Computed values

* Ce6CoBr10 (P-1, triclinic): r2SCAN+rVV10 mean Bader effective charge Q_B of Ce 1.56 e, mean Bader effective charge Q_B of Co -2.08 e, mean Bader effective charge Q_B of Br -0.73 e
* ZnMoF5 (P2_1/c, monoclinic): r2SCAN+U bulk-to-shear modulus ratio 0.96, v_l 3.15 km/s, transverse wave speed c_T 2.08 km/s, average elastic wave velocity v_m 2.27 km/s, θ_D 283 K, minimum lattice thermal conductivity 0.71 W/(m·K)
* Ba2B2O5 (P2_1/c, monoclinic): HSE06 calculated minimum direct band gap 5.53 eV, calculated SOC-corrected band gap 5.51 eV
* CeSmHo2N4 (P2/m, monoclinic): r2SCAN formation energy per atom -1.87 eV per atom
* ScTiO (P4/nmm, tetragonal): r2SCAN position of the reflectivity dip 420 nm, reflectivity at the dip wavelength 31 %
* Hf3Pd4Zn4 (Immm, orthorhombic): r2SCAN per-atom electron population of the occupied Hf(5d) states 3.2, normalized first moment of the occupied Hf 5d projected density of states about E_F -2.29 eV, per-atom electron population of the occupied Pd(4d) states 9.3, normalized first moment of the occupied Pd 4d projected density of states about E_F -3.54 eV, per-atom electron population of the occupied Zn(3d) states 10, normalized first moment of the occupied Zn 3d projected density of states about E_F -7.46 eV
* grumiplucite (Bi2HgS4): r2SCAN+rVV10 shifted to the HSE06 gap refractive index n for 589 nm light polarised at 21° to the c axis 3.61, refractive index at 589 nm in a direction 50° from the a axis 3.70, n_b(589 nm) 3.75
* BaSc2Bi2 (I4/mmm): r2SCAN+rVV10 stiffness coefficient c11 70.0 GPa, stiffness coefficient c12 28.3 GPa, stiffness coefficient c13 26.1 GPa, stiffness coefficient c33 61.5 GPa, stiffness coefficient c44 18.5 GPa, stiffness coefficient c66 17.4 GPa
* CdInBr2F (P2_1/m, monoclinic): r2SCAN+rVV10 E_hull 42 meV/atom, cohesion energy 2.91 eV per atom, volumetric mass density 4.94 g/cm³
* Cs3HfF8 (I-42m, tetragonal): r2SCAN net spin magnetisation including spin-orbit coupling 1.00 μB per formula unit
* Ca6As2PBr3 (C2/m, monoclinic): r2SCAN+rVV10 VB1–VB2 splitting 0.00 eV
* RbTl2TcBr8 (P2/m, monoclinic): HSE06 calculated VBM–CBM gap 0.39 eV
* Cs3NpBr6 (P2_1/c, monoclinic): r2SCAN+U μ_Np 3.78 μB
* NiPdO3 (R-3, rhombohedral): HSE06 calculated VBM–CBM gap 2.80 eV
* V4GeAsN2 (P-6m2): r2SCAN real part of the dielectric function at 633 nm -3.0, imaginary part of the relative permittivity at 633 nm 22
* CsRb2Cd2Cl7 (I4/mmm, tetragonal): r2SCAN+rVV10 Bader volume averaged over Cs sites 36.0 Å³, Bader volume averaged over Rb sites 29.2 Å³, Bader volume averaged over Cd sites 15.3 Å³, Bader volume averaged over Cl sites 31.9 Å³